Within B3LYP-D4/C-PCM with no outer waters, aqueous [Pd(C2O4)(H2O)2] (square planar, singlet, ligand bound by 2 carboxyl O; ligand, in any protonation state: oxalate) is found to have a bond length from Pd to the ligand's carboxyl O of 1.991 Å and a bond length from Pd to water of 2.082 Å.